With r2SCAN + a Boltzmann-Landauer line model, we obtain for a polycrystalline CsCl-type RhAl interconnect line with no liner (trench twice as deep as wide, 295 K, diffuse walls, grains as long as the conductor is wide) (remark: not checked against measurements; some of the line model's inputs missed their lab checks; the grain boundaries' resistance may not be converged) a total resistivity (8 nm wide trench) of 73.2 μΩ cm, a total resistivity (10 nm wide trench) of 59.7 μΩ cm, a total resistivity (15 nm wide trench) of 41.4 μΩ cm, a total resistivity (20 nm wide trench) of 32.2 μΩ cm and a total resistivity (50 nm wide trench) of 15.5 μΩ cm.
Calculations on a polycrystalline fcc Cu interconnect line with no liner (trench twice as deep as wide, 295 K, diffuse walls, grains as long as the conductor is wide) with r2SCAN + a Boltzmann-Landauer line model (remark: not checked against measurements; some of the line model's inputs missed their lab checks; the grain boundaries' resistance may not be converged; the grain boundaries' resistance may depend on the cell) yield a total resistivity (8 nm wide trench) of 9.97 μΩ cm, a total resistivity (10 nm wide trench) of 8.31 μΩ cm, a total resistivity (15 nm wide trench) of 6.09 μΩ cm, a total resistivity (20 nm wide trench) of 4.97 μΩ cm and a total resistivity (50 nm wide trench) of 2.94 μΩ cm.
With r2SCAN + a Boltzmann-Landauer line model, we obtain for a polycrystalline fcc Ag interconnect line with no liner (trench twice as deep as wide, 295 K, diffuse walls, grains as long as the conductor is wide) (remark: not checked against measurements; some of the line model's inputs missed their lab checks; the grain boundaries' resistance may not be converged; the grain boundaries' resistance may depend on the cell) a total resistivity (8 nm wide trench) of 11.6 μΩ cm, a total resistivity (10 nm wide trench) of 9.67 μΩ cm, a total resistivity (15 nm wide trench) of 7.03 μΩ cm, a total resistivity (20 nm wide trench) of 5.70 μΩ cm and a total resistivity (50 nm wide trench) of 3.28 μΩ cm.